Calculated properties

- (101) face of α-cristobalite (SiO₂) bearing 4.9 single silanols (≡Si–OH) per square nanometre, reaction Y-O-H* + LaCp3 → Y-O-La(C5H5)2* + CpH (next cycle's ligand exchange; following O-H* + YCp3 → O-Y(C5H5)2* + CpH and then O-Y(C5H5)2* + H2O → O-Y(C5H5)(OH)* + CpH and then O-Y(C5H5)(OH)* + H2O → O-Y(OH)2* + CpH; the grafted Y is bonded to three O and one OH of the surface), periodic cell with a 1.63 nm² cross section: r2SCAN+rVV10 (remark: a surface group had already gained or lost an atom, unlike in the equation; the starting fragment isn't quite the equation's) pre-reaction HOMO level of the slab relative to E_vac -6.86 eV, lowest unoccupied eigenvalue of the slab prior to the step (E_vac = 0) -1.23 eV, Δμ_z per cell at the TS relative to the surface before reaction (z along the outward normal) -0.04 e Å